DFT results

HSE06 predicts that a complex of one oxygen vacancy and 2 fluorine atoms near the interface of Al₂O₃ on the cation-terminated In₀.₅Ga₀.₅As(001) surface (0.1 Å into the In0.5Ga0.5As from interface 1, the upper cation-terminated (001) face of In0.5Ga0.5As against Al2O3) (remark: one site in one model; a nearby site is lower; a lower state of another sort isn't counted; not checked against measurements) has a passivation reaction energy E_r (products minus reactants) using F₂ molecules as the reference, with the Fermi level halfway between the In₀.₅Ga₀.₅As band edges of -7.42 eV and a passivation reaction energy (negative if exothermic) from 2 HF, releasing H2 (Fermi level at mid-gap of In0.5Ga0.5As) of -1.61 eV.
HSE06 predicts that an O vacancy with added 2 F near the interface of SiO2 on Si(001) (model 2) (5.2 Å into the amorphous SiO2 from interface 1) (remark: one site in one model; not checked against measurements) has a passivation energy relative to F₂ molecules (negative if exothermic) with the Fermi level at Si midgap of -9.71 eV and a passivation reaction energy (negative if exothermic) from 2 HF, releasing H2 (Fermi level at mid-gap of Si) of -3.90 eV.
r2SCAN predicts that an O vacancy with added F near the interface of GeO2 on Ge(001) (0.4 Å into the amorphous GeO2 from interface 1) (remark: one site in one model; not checked against measurements) has a passivation energy relative to F₂ molecules (negative if exothermic) with the Fermi level at Ge midgap of -3.56 eV and a defect passivation energy with HF as the reactant and 1/2 H₂ as the byproduct (Fermi energy at the center of the germanium bandgap, negative if exothermic) of -0.74 eV.
HSE06 predicts that a Ga dangling bond with three N back-bonds plus an added F atom near the interface between Si₃N₄ and GaN(11̄00) (0.6 Å into the GaN from interface 1) (remark: one site in one model; the site was built around H, so may be tight; a lower structure may be missing; the passivant also bonds to other atoms; not checked against measurements) has a passivation reaction energy E_r (products minus reactants) using F₂ molecules as the reference, with the Fermi level halfway between the GaN band edges of -2.80 eV and a ΔE_pass for HF → 1/2 H₂ passivation (exothermic < 0), E_F at midgap of GaN of 0.11 eV.